First-principles data

Task: estimate the HSE result for the (11-20) surface of CoCuSn2 (P-6m2) (8.0 Å film) (remark: doubtful: it includes the strain energy of another functional's geometry).
Answer: surface energy 0.5 J/m2

Task: estimate the PET-OMat-S (machine-learned potential) result for the (110) surface of MnFe3Co (Imm2) (6.0 Å film).
Answer: surface energy 2.3 J/m2

Task: estimate the PBEsol0 result for the neutral point defect Vac_O (next to 4 Mg and 2 V) in Mg₃O₄V (P2/c) (32-atom simulation cell).
Answer: computed widest gap near the Fermi level 4.035 eV, computed gap between filled and empty levels 4.035 eV, net spin moment of the cell 0.000 μB and largest spin moment on one atom 2.337 μB

Q: What does GGA-PBEsol give for the neutral point defect V_Sc (site 3 of 3) in N₂ScY (C2) (36-atom simulation cell) (remark: doubtful: the moment doesn't fit the electron count, so bands are partly filled on this k-mesh)?
A: The net spin moment of the cell is 1.594 μB and the largest spin moment on one atom is 0.230 μB.

Task: estimate the HSEsol result for the AuLiP₂ (010) surface (C2/m) (d_slab = 8.0 Å) (remark: doubtful).
Answer: work function 5.0 eV

Q: What does HSE give for the Al₃Ca₃PtSn₂ (10-10) surface (P-62m) (d_slab = 12.5 Å)?
A: The work function is 3.3 eV.

Q: What does HSE give for the point defect Bi_Ru in O₇Ru₂Sr₃ (Ccce) (site fraction 1/8) (remark: doubtful: the k-mesh, or the interpolation on it, may be too coarse)?
A: The net spin moment of the cell is 13.49 μB.

Q: What does r²SCAN give for the Pb₄SnTe₅ (100) surface (Immm) (d_slab = 6.8 Å)?
A: The surface energy is 0.4 J/m2.

Task: estimate the GGA-PBEsol result for the Ba₂P (001) surface (Fd-3m) (d_slab = 13.1 Å).
Answer: work function 2.3 eV

Task: estimate the r²SCAN+SOC result for the point defect La_Sr in Ba₅Ca₅Sr₂ (C2/m) (site fraction 1/6) (remark: doubtful: it includes the strain energy of another functional's geometry).
Answer: substitution energy 0.5 eV

Q: What does r²SCAN give for the Ge₂MgSc₂ (101) surface (P4/mbm) (d_slab = 12.0 Å)?
A: The surface energy is 1.6 J/m2.

Task: estimate the r²SCAN result for CuSc₄Te (P2₁/m).
Answer: formation energy -0.5 eV/atom

Q: What does rMS-RPBEl give for the (100) surface of CaMnNiP2 (I-4m2) (7.5 Å film)?
A: The net magnetic moment is 0.4 μB/atom.

Q: What does LAK give for the O₂Y (010) surface (C2/m) (d_slab = 7.4 Å) (remark: doubtful: it includes the strain energy of another functional's geometry)?
A: The surface energy is 1.5 J/m2.

Task: estimate the r²SCAN result for the point defect Lu_In in delafossite AgInO₂ (R-3m) (site fraction 1/7).
Answer: lattice constant a 3.301 Å, lattice constant c 18.93 Å, mean distance from the doped site to its 6 nearest neighbours 2.220 Å and change in volume per atom 0.927 %

Q: What does rVV10 give for NbS2F2 (P-1) (remark: without LO-TO splitting)?
A: The highest zone-center phonon frequency is 556 cm-1.

Task: estimate the sX-LDA result for CeO₄Sr₂ (Pbam).
Answer: computed band gap 4.6 eV

Task: estimate the HSE result for Ge₇Ti₁₀ (P-31m).
Answer: density of states within about 0.4 eV of the Fermi level 0.494 states/eV per atom

Q: What does optB86b-vdW give for the Al₅As₂P₂Sb (010) surface (Cm) (d_slab = 8.0 Å)?
A: The ionization energy is 5.5 eV.

Task: estimate the SG4 result for Ir₃Ti (P6₃/mmc).
Answer: density of states within about 0.2 eV of the Fermi level 0.895 states/eV per atom

Q: What does HISS give for the (11-20) surface of Sc4Ag2ZnGa (R-3m) (7.1 Å film)?
A: The work function is 3.9 eV.

Q: What does GGA-PBEsol give for the point defect Cd_In in In₂Pt₉Zn (P4/mmm) (site fraction 1/4)?
A: The substitution energy is 0.8 eV.

Q: What does HSE give for MnGa6 (Cmcm)?
A: The density of states within about 0.4 eV of the Fermi level is 0.208 states/eV per atom.

Q: What does r²SCAN+SOC give for In₄N₂PSb (Amm2)?
A: The density of states within about 0.4 eV of the Fermi level is 0.160 states/eV per atom.

Task: estimate the r²SCAN result for the AsBaCaF (100) surface (P4/nmm) (d_slab = 9.4 Å).
Answer: computed band gap 1.3 eV

Task: estimate the r²SCAN result for a neutral Sc vacancy in ScSe (P63/mmc) (32-atom cell).
Answer: mean outward shift of the defect site's first shell of neighbours -0.015 Å and largest shift of a host atom 0.119 Å

Q: What does HSE give for the point defect Zn_Ir in rutile IrO₂ (site fraction 1/8)?
A: The density of states within about 0.4 eV of the Fermi level is 0.319 states/eV per atom.

Q: What does MACE-MPA-0 (machine-learned potential) give for neutral antisite vanadium on the Ti sublattice (site 1 of 3) in Hf₂N₆Ti₃V (Pm) (relative to the pure elements, supercell of 24 atoms)?
A: The formation energy is 1.5 eV.

Q: What does GGA-PBEsol give for the point defect Sn_Ir in A15 Cr₃Ir (site fraction 1/8)?
A: The substitution energy is 1.2 eV.

Task: estimate the DFT-LDA result for the (100) surface of Ca2Ir2In (P4/mbm) (10.3 Å film).
Answer: density of states within about 0.2 eV of the Fermi level 0.501 states/eV per atom

Q: What does HSE give for the Ca₂O₄Zr (010) surface (Pbam) (d_slab = 4.9 Å)?
A: The surface energy is 1.2 J/m2.

Q: What does PBEsol+DMFT give for the Al₂Fe₃Ti (101) surface (P4/mmm) (d_slab = 10.9 Å)?
A: The computed band gap is 0.0 eV.